Calculated properties

We ran DFT-r2SCAN on ordered In-for-W substitution (1 per 16 W sites) in W (#229) (neutral W$_{15}$In supercell, space group Pm-3m, uniaxial tension along [100], transverse stresses relaxed) and found that its lateral strain normal to both the tensile axis and [010] at 1% elongation is -0.3 %, its lateral strain normal to both the tensile axis and [010] at 2.5% elongation is -0.7 %, its lateral strain normal to both the tensile axis and [010] at 5% elongation is -1.4 %, its lateral strain normal to both the tensile axis and [010] at 7.5% elongation is -2.2 %, its lateral strain normal to both the tensile axis and [010] at 10% elongation is -3.0 % and its lateral strain normal to both the tensile axis and [010] at 12.5% elongation is -3.9 %.